Calculated properties

When PbSi2Ge [Cm] is calculated with PET-OMAD-S (machine-learned potential), the bulk modulus is 57 GPa.